Computed values

formula	system	theory	remark	overall reaction energy, separated reactants to separated products [eV]	E(adsorbed products) − E(separated reactants) [eV]	reaction energy of the product desorption step [eV]
Si0.5Ge0.5(100)-(2×1), with one Cl on each dimer atom	etch step (*Si)SiCl3 + HCl(g) → *SiH + SiCl4(g) (HCl breaking the last Si-Si back bond; once the site has reacted with 2 Cl2), 1.22 nm² surface cell	RPBE//r2SCAN+rVV10	not checked against measurements; includes the strain of a crowded layer; one random arrangement of the alloy; other bonds change too	-4.14	-3.96	-0.18